{"compound": "Rb3Rh2Br9", "space_group": "P6_3/mmc", "method": "r2SCAN+rVV10", "remark": "without LO-TO splitting", "ω_max(Γ) [cm⁻¹]": 269}